Simulation summary

4H-SiC, F atom occupying a C lattice site, 4H polytype, charge +2, spin 1/2, on the quasi-cubic site of C, about Cs symmetry, nucleus: Si with 4 C at 1.87 to 1.91 Å, 2.88 Å from the atom with the most spin, mean of 2 alike | r2SCAN on HSE06 geometries (remark: this charge is never the stable one) | ∫(ρ↑ − ρ↓) dV over the atom's Voronoi cell: 0.016 electrons
Si-I, B at a substitutional site paired with a Co interstitial, charge 0, spin 1, about C3v symmetry, nucleus: Si with 4 Si at 2.35 to 2.37 Å, 4.63 Å from the atom with the most spin, mean of 3 alike | HSE06 hybrid DFT | ∫(ρ↑ − ρ↓) dV over the atom's Voronoi cell: 0.009 electrons | s-projected spin magnetization within the atom's PAW sphere: 0.001 electrons | Np↑ − Np↓ in the atom's PAW sphere: 0.003 electrons
monoclinic HfO₂, O vacancy paired with a H interstitial, charge -2, spin 1/2, on the O site with 4 Hf at a mean 2.20 Å, about C1 symmetry, nucleus: Hf with 6 O at 2.06 to 2.26 Å, 3.38 Å from the atom with the most spin | DD-PBE0 on HSE06 geometries | ∫(ρ↑ − ρ↓) dV over the atom's Voronoi cell: 0.121 electrons
zinc-blende InP [F-43m], vacancy of In next to a vacancy of P, charge +1, spin 1/2, about Cs symmetry, nucleus: P with 3 In at 2.51 to 2.53 Å, 3.98 Å from the atom with the most spin, mean of 2 alike | PBEsol on HSE06 geometries | ∫(ρ↑ − ρ↓) dV over the atom's Voronoi cell: 0.040 electrons
alpha-quartz SiO₂ [P3₂21], Mg atom occupying a Si lattice site, charge -1, spin 1/2, about C1 symmetry, nucleus: Si with 4 O at 1.57 to 1.64 Å, 3.99 Å from the atom with the most spin | PBEsol on HSE06 geometries (remark: HSE06, which gave the structure, may spread the hole too far) | ∫(ρ↑ − ρ↓) dV over the atom's Voronoi cell: 0.002 electrons
monoclinic ZrO2 [P21/c], vacancy of O next to a vacancy of O, charge +1, spin 1/2, on the O site with 4 Zr at a mean 2.21 Å and the O site with 3 Zr at a mean 2.09 Å, about C1 symmetry, nucleus: Zr with 6 O at 2.05 to 2.18 Å, 4.14 Å from the atom with the most spin | PBEsol on HSE06 geometries | ∫(ρ↑ − ρ↓) dV over the atom's Voronoi cell: 0.175 electrons
β-Si₃N₄, C atom occupying a Si lattice site paired with a C atom occupying a Si lattice site, charge +1, spin 1/2, about Cs symmetry, nucleus: C with 3 N at 1.36 to 1.40 Å, part of the defect, 2.67 Å from the atom with the most spin | r2SCAN on HSE06 geometries | ∫(ρ↑ − ρ↓) dV over the atom's Voronoi cell: -0.001 electrons
monoclinic ordered Hf₀.₅Zr₀.₅O₂ [Pc], Al atom occupying a Hf lattice site paired with the O vacancy, polar orthorhombic phase, Hf and Zr in alternate (001) planes, charge +2, spin 1/2, on the O site with 2 Hf and 2 Zr at a mean 2.19 Å, about C1 symmetry, nucleus: Hf with 7 O at 2.04 to 2.50 Å, 2.5 Å from the atom with the most spin | DD-PBE0 on HSE06 geometries | ∫(ρ↑ − ρ↓) dV over the atom's Voronoi cell: -0.005 electrons
zinc-blende Si₀.₅Ge₀.₅, Ge vacancy, an ordered alloy, charge -1, spin 1/2, about Cs symmetry, nucleus: Ge with 4 Si at 2.40 to 2.46 Å, 2.46 Å from the atom with the most spin | r2SCAN on HSE06 geometries (remark: a lower, rearranged state exists; the state is in doubt; the ground state is unsure) | ∫(ρ↑ − ρ↓) dV over the atom's Voronoi cell: 0.051 electrons
A-La₂O₃, F atom occupying an O lattice site, charge 0, spin 1/2, on the O site with 6 La at a mean 2.73 Å, about C3v symmetry, nucleus: La with 7 O at 2.37 to 2.86 Å, with the most spin, mean of 3 alike | DD-PBE0 on HSE06 geometries (remark: this charge is never the stable one; the defect's images may have set the spin's place) | ∫(ρ↑ − ρ↓) dV over the atom's Voronoi cell: 0.092 electrons
InGaZnO4 [P2/m], Mn on Ga's site, Ga and Zn ordered in rows, charge +2, spin 1, about Cs symmetry, nucleus: In with 6 O at 2.13 to 2.28 Å, 3.61 Å from the atom with the most spin, mean of 2 alike | HSE06 hybrid DFT | ∫(ρ↑ − ρ↓) dV over the atom's Voronoi cell: 0.002 electrons | s-projected spin magnetization within the atom's PAW sphere: 0.001 electrons | Np↑ − Np↓ in the atom's PAW sphere: 0.001 electrons | Nd↑ − Nd↓ in the atom's PAW sphere: 0.001 electrons
Si2N2O [Cmc21], Fe on Si's site, charge -1, spin 5/2, about C1 symmetry, nucleus: N with 2 Si at 1.67 to 1.68 Å and 1 Fe at 1.89 Å, 1.89 Å from the atom with the most spin | r2SCAN on HSE06 geometries | ∫(ρ↑ − ρ↓) dV over the atom's Voronoi cell: 0.192 electrons